DFT results

| compound | space group | functional | remark | formation energy [eV/atom] |
|---|---|---|---|---|
| GaInZn | No. 12 | PET-OMAD-S (machine-learned potential) | - | 0.03 |
| Ta5VMo4 | P4/mmm | MACE-MPA-0 (machine-learned potential) | - | -0.15 |
| ScCaSb | No. 139 | MACE-MPA-0 (machine-learned potential) | - | -0.83 |
| YPdNiIn | F-43m | N12 | doubtful: it includes the strain energy of another functional's geometry | -0.60 |
| SnZrLaKO6 | No. 82 | TPSS | doubtful: it includes the strain energy of another functional's geometry | -2.71 |
| Sc5SiTe4 | No. 87 | PET-OMat-S (machine-learned potential) | - | -1.09 |
| Co6Hf3B3Si2Ge | No. 42 | r2SCAN+rVV10 | - | -0.60 |
| TaPt2S5Te | Cm | DFT (LDA) | doubtful: it includes the strain energy of another functional's geometry | -0.68 |
| PtAuSn4 | P4/mmm | DFT (r2SCAN) | - | -0.23 |
| Mg5CaSe6 | No. 12 | DFT (r2SCAN) | - | -1.59 |
| Y5Ga2Ge2 | Cm | DFT-PBEsol | - | -0.78 |
| VZr2Se6 | No. 12 | HSE06+D3(BJ) | - | -1.26 |
| Sr2TeH2 | No. 139 | hybrid DFT (HSE06) | doubtful: it includes the strain energy of another functional's geometry | -1.14 |
| Sn3In3Au4 | No. 156 | hybrid DFT (HSE06) | - | -0.18 |
| Ni4Pt3PdCo | No. 42 | hybrid DFT (HSE06) | doubtful: it includes the strain energy of another functional's geometry | -0.28 |
| Sc4Y2Ge3O2 | No. 139 | r2SCAN+D3(BJ)-ATM | doubtful: it includes the strain energy of another functional's geometry | -1.88 |